DFT results

DFT-HSE06 predicts that chalcopyrite MgSnAs2 has a computed band gap of 1.24 eV.